Simulation summary

[r²SCAN] La2YSn (P4/mmm): unscreened plasma energy of the conduction electrons = 3.62 eV, lowest-energy plasmon = 10.69 eV, plasmonic quality factor −ε_1/ε_2 at 633 nm = 0.32, solar absorptivity of the opaque material = 39 %, visible transmittance T_vis at a film thickness of 10 nm = 28 %, bandwidth of hyperbolic dispersion = 0.00 eV
[r²SCAN] cubic FeCu3Se4 (P-43m): B_0 = 35 GPa